Simulation summary

- amorphous SiO2 with 4.1 OH per nm², reaction [C2HN3]H* + RuO4 → [C2HN3]ORuO2(OH)* at a full inhibitor layer of 1,2,4-triazole (bound by triazole + OH* → C2H2N3* + H2O; 3.4 per nm²), less one molecule per cell,, 1.45 nm² cell, gas at 10 Pa: transition-state theory on r²SCAN+rVV10 (remark: not checked against measurements; from a constrained structure, not a true saddle; one patch of a glass that a learned potential made; the slab has a lower form; with estimated vibrations) Arrhenius activation energy of the reaction from the adsorbed state at 250 °C 0.94 eV, log10 of the first-order pre-exponential factor for reaction of the adsorbed species in s⁻¹ at 250 °C 11.2, log10 k_fwd (k_fwd in s⁻¹, adsorbed reactant) at 250 °C 2.1, log10 of the backward rate constant (s⁻¹) at 250 °C -9.7, base-10 logarithm of the reactive sticking coefficient, 250 °C -9.2
- amorphous Si₃N₄ with surface densities of 4.3 NH₂ and 4.3 NH per nm², reaction [CHO2]* + MoO2Cl2 → Cl* + [CHO2]MoO2Cl at a full inhibitor layer of HCOOH (bound by HCOOH + NH2* → CHO2* + NH3; 4.3 per nm²), surface cell area 1.16 nm², p = 10 Pa: transition-state theory on HSE06-D3(BJ)//r²SCAN+rVV10 (remark: not checked against measurements; from a constrained structure, not a true saddle; its edge-sharing tetrahedra may be unusually reactive; one patch of a glass that a learned potential made; the slab has a lower form; with estimated vibrations) Arrhenius activation energy of the reaction from the adsorbed state at 400 °C 0.64 eV, log10 k_fwd (k_fwd in s⁻¹, adsorbed reactant) at 400 °C 8.5, base-10 logarithm of the reactive sticking coefficient, 400 °C -2.7
- bare (110) face of tungsten, reaction Ru(tmm)(CO)3 → C7H5O3Ru* + H* (by C-H scission; Ru(tmm)(CO)3 = tricarbonyl(trimethylenemethane)ruthenium), surface cell area 1.13 nm², p = 10 Pa: transition-state theory on r²SCAN+rVV10 (remark: this method missed its lab check on sticking probabilities; the adsorbed molecule has a nearly broken bond) Arrhenius activation energy of the reaction from the adsorbed state at 250 °C 0.26 eV, log10 of the first-order pre-exponential factor for reaction of the adsorbed species in s⁻¹ at 250 °C 13.5, log10 k_fwd (k_fwd in s⁻¹, adsorbed reactant) at 250 °C 11.0
- a-Al₂O₃ (7.2 OH/nm²), reaction Mo(CO)6 → Mo(CO)5* + CO at a full inhibitor layer of trichloro(propyl)silane (bound by Si(nPr)Cl3 + H* → SiC3H7Cl2* + HCl; 2.7 per nm²), less one molecule per cell,, surface cell area 1.11 nm², p = 10 Pa: transition-state theory on HSE06-D3(BJ)//r²SCAN+rVV10 (remark: not checked against measurements; an unconfirmed saddle; one patch of a glass that a learned potential made; the slab has a lower form; with estimated vibrations) Arrhenius activation energy of the reaction from the adsorbed state at 250 °C 1.53 eV, log10 k_fwd (k_fwd in s⁻¹, adsorbed reactant) at 250 °C -3.0, log10 of the backward rate constant (s⁻¹) at 250 °C 6.5, base-10 logarithm of the reactive sticking coefficient, 250 °C -11.6
- bare (0001) face of ruthenium, reaction HfCp(NMe2)3 → C11H22HfN3* + H* (by C-H scission; HfCp(NMe2)3 = (cyclopentadienyl)tris(dimethylamido)hafnium) at a full inhibitor layer of isopropanol (bound by iPrOH → C3H7O* + ½ H2; 3.8 per nm²), less one molecule per cell,, surface cell area 1.57 nm², p = 10 Pa: transition-state theory on rev-vdW-DF2//r²SCAN+rVV10 (remark: not checked against measurements; an unconfirmed saddle; the inhibitors move aside, over an unknown barrier; with estimated vibrations) Arrhenius activation energy of the reaction from the adsorbed state at 250 °C 0.58 eV, log10 k_fwd (k_fwd in s⁻¹, adsorbed reactant) at 250 °C 7.5, log10 of the backward rate constant (s⁻¹) at 250 °C 6.2, base-10 logarithm of the reactive sticking coefficient, 250 °C -5.0
- amorphous HfO2 with 6.7 OH per nm², reaction O-H* + MoO2Cl2 → O-MoO2Cl* + HCl, 1.19 nm² cell, gas at 10 Pa: transition-state theory on HSE06-D3(BJ)//r²SCAN+rVV10 (remark: r2SCAN+rVV10 missed its lab check on sticking probabilities; a lower path may exist; one patch of a glass that a learned potential made; with estimated vibrations) Arrhenius activation energy of the reaction from the adsorbed state at 250 °C 0.65 eV, log10 k_fwd (k_fwd in s⁻¹, adsorbed reactant) at 250 °C 7.1, log10 of the backward rate constant (s⁻¹) at 250 °C 11.8, base-10 logarithm of the reactive sticking coefficient, 250 °C 0.0
- clean (100)-oriented TiN surface, reaction MoF6 → MoF5* + F* at a full inhibitor layer of acetylacetone (enol) (bound by Hacac → C5H7O2* + ½ H2; 3.4 per nm²), surface cell area 1.78 nm², p = 10 Pa: transition-state theory on r²SCAN+rVV10 (remark: not checked against measurements; each molecule is taken to wait as the bound ion; from a constrained structure, not a true saddle; its electronic state is in doubt; the adsorbed precursor is ionized, so this holds only at about one per cell; the top may be a constrained point on the way into the layer; with estimated vibrations) Arrhenius activation energy of the reaction from the adsorbed state at 400 °C 1.47 eV, log10 of the first-order pre-exponential factor for reaction of the adsorbed species in s⁻¹ at 400 °C 12.2, log10 k_fwd (k_fwd in s⁻¹, adsorbed reactant) at 400 °C 1.2, log₁₀ of the forward reaction rate per surface site (s⁻¹) at 400 °C, back reaction ignored 1.2